Y(OH)2Cl in P21/m was studied in diffusion Monte Carlo on cohesion (with LDA's fixed nodes, against r2SCAN+rVV10), where its diffusion Monte Carlo correction to the cohesive energy equals -0.03 eV per atom.
Within diffusion Monte Carlo on cohesion (with LDA's fixed nodes, against r2SCAN), rock-salt MgO is found to have a diffusion Monte Carlo correction to the cohesive energy of -0.15 eV per atom.